Computed values

Compound & Space group & Case & Theory & Remark & Result \\
\hline
CmO2 & Fm-3m & Cm-site Ta (Ta_Cm), on 1 of 8 sublattice sites & SCAN+rVV10 & doubtful & N(E) within ~0.4 eV of EF 0.482 states/eV per atom; spin polarization near EF 100 % \\
MoGeSi & P4/nmm & (101) facet, thickness t = 12.4 Å & DFT-HSE06 & - & computed E_gap 0.00 eV \\
SnPtLaLi & F-43m & Pt-site Pd (Pd_Pt), on 1 of 8 sublattice sites & DFT-PBEsol & - & ΔE_sub 0.28 eV \\
SrTcO3 & C2/m & (001) surface, 8.2 Å film & DFT-HSE06 & - & computed minimum direct band gap 0.552 eV \\